Computed values

## Li₃BaP₂ (C2/m, no. 12)
r²SCAN+rVV10 results
bulk modulus B: 42 GPa

## PbFCl-type CaHBr
optB86b-vdW results
mass per unit volume: 3.49 g/cm3
energy relative to competing phases: -41 meV/atom
experiment: density = 3.38 g/cm³ (PbClF type, 298 K)

## Ca₃Mg₂Zn₉ (Immm, no. 71)
r2SCAN results
line resistivity at 8 nm linewidth and 300 K (square cross-section, r2SCAN with any spin-orbit coupling correction): 33.2 μΩ cm
Drude momentum relaxation time of electrons at 300 K in r2SCAN, with any spin-orbit coupling correction included: 11.4 fs
r2SCAN Ziman electron-phonon resistivity at 77 K, SOC-corrected where applicable: 3.90 μΩ cm
r2SCAN plasma energy including any spin-orbit correction: 4.41 eV
phonon-limited TCR at 300 K (r2SCAN, including any SOC correction): 0.355 % per K
resistivity anisotropy ρ_max/ρ_min (r2SCAN, with any spin-orbit correction): 1.47

## MgMnSnO4 (Imma)
r²SCAN+U results
net magnetic moment μ: 0.00 Bohr magnetons per atom

## MgZn2S3 (Cmc21), (110) surface
r2SCAN results
γ_surf: 0.53 J/m²

## Sc₃SeS₂ (P6₃/mmc, no. 194), spin-orbit: if heavy
r2SCAN results
ρ_ph(300 K) along the best-conducting direction (r2SCAN, SOC-corrected where applicable): 55.50 μΩ cm
resistivity anisotropy ρ_max/ρ_min (r2SCAN, with any spin-orbit correction): 1.02
r2SCAN Ziman electron-phonon resistivity at 77 K, SOC-corrected where applicable: 8.04 μΩ cm
phonon-limited TCR at 300 K (r2SCAN, including any SOC correction): 0.369 % per K
Drude momentum relaxation time of electrons at 300 K in r2SCAN, with any spin-orbit coupling correction included: 6.0 fs
r2SCAN plasma energy including any spin-orbit correction: 3.79 eV

## CuAlSeS (Cc, no. 9)
r2SCAN results
volume: 19.9 Å3/atom

## Tm₂GaGe (P2₁/m, no. 11)
r2SCAN results
E_form: -0.89 eV per atom

## Ca2PrRh (Pnma)
r²SCAN, for the best-conducting or the mean polarisation results
remark: above a zero of ε1 at 0.91 eV that is too damped to count
ħω_p of the lowest plasmon (most conductive polarisation or polarisation average): 10.55 eV

## Sc₃PtCu₂(112̄0) surface (P3̄m1, no. 164)
r2SCAN results
γ_surf: 1.41 J/m²

## Sr₈Ni (Fm3̄m, no. 225)
r2SCAN results
maximum local magnetic moment: 0.17 Bohr magnetons
net magnetization: 0.03 T
absolute DOS spin polarization at E_F: 4 %

## Sc₃InS₆(0001) surface (R3, no. 146)
r2SCAN results
γ_surf: 0.32 J/m²

## pyrochlore Lu2V2O7 (Fd-3m), element: Lu
r²SCAN, harmonic results
min ω_opt(Γ) (r2SCAN, < 0 if imaginary): -65 cm^-1
r2SCAN maximum zone-center phonon frequency without the nonanalytic correction: 721 cm^-1
DFT (r2SCAN) frequency of the lowest-lying period-doubling lattice mode (imaginary taken as negative): -180 cm^-1
wavenumber of the largest imaginary mode at the r²SCAN level (written as negative, 0 if absent): -180 cm^-1
highest frequency in the r²SCAN phonon dispersion: 745 cm^-1

## LaRhPdGe₂ (P4/nmm, no. 129)
linear response in PBEsol results
electron-phonon coupling strength: 0.76

## ZnBiSb (P1, no. 1)
r²SCAN+rVV10 results
mass per unit volume: 8.02 g/cm3
energy relative to competing phases: 146 meV/atom
cohesive energy E_c: 2.21 eV per atom
electronic density of states at the Fermi level N(E_F): 0.28 per eV per atom

## CaNi₃(0001) surface (R3̄m, no. 166)
r²SCAN+rVV10 results
workfunction: 2.84 eV

## Mg₄Zr₃ (R3̄m, no. 166)
r2SCAN results
energy width of the hyperbolic regime: 0.00 eV
chroma C*: 3
CIE L*: 88
redness (a*): 1
b* value: 2
smallest principal value of ħω_p: 2.06 eV

## MgZnO2 (P3m1)
r2SCAN results
theoretical Kane energy at the minimum direct band gap: 3.32 eV

## BiSc₃Te₂(101̄1) surface (P6₃/mmc, no. 194)
r2SCAN results
γ_surf: 0.82 J/m²

## orthorhombic antiperovskite Ca₃AsN
perturbation theory (r²SCAN) results
ε_∞ (AMSET input): 7.4

## Sc₅W₂C₇ (Cmmm, no. 65)
linear response in PBEsol results
electron-phonon coupling strength: 0.21

## Mg(ClO₄)₂ (P2₁/c, no. 14)
HSE06 results
theoretical minimum direct band gap: 8.01 eV

## orthorhombic LaGaO₃, temperature: 300
HSE06 results
κ_ph at 300 K along the most thermally conductive direction, from the BTE at the HSE06 level: 5.65 W m⁻¹ K⁻¹
Tr(κ_L)/3 of the isotope-pure crystal at 300 K from the phonon Boltzmann equation with HSE06: 5.03 W m⁻¹ K⁻¹
HSE06-BTE ratio of four-phonon to total scattering for heat-conducting modes at T = 300 K: 5.7 %
Λ_50 at 300 K (phonon BTE, HSE06): 35.9 nm
HSE06 lattice thermal conductivity in the a direction at 300 K from the phonon BTE: 4.91 W m⁻¹ K⁻¹
phononic thermal conductivity κ_ph parallel to the crystallographic b axis at 300 K from the BTE at the HSE06 level: 4.47 W m⁻¹ K⁻¹

## Ti₃AsN (Cmcm, no. 63)
r2SCAN results
mass per unit volume: 5.83 g/cm3
energy relative to competing phases: -34 meV/atom
cohesive energy E_c: 5.74 eV per atom
electronic density of states at the Fermi level N(E_F): 0.44 per eV per atom